We ran r2SCAN on magnesium zirconate (R-3, no. 148) and found that its Fröhlich polaron constant α of conduction electrons is 5.33, its polaron binding energy for electrons is 473 meV and its averaged LO-phonon energy ELO is 82 meV.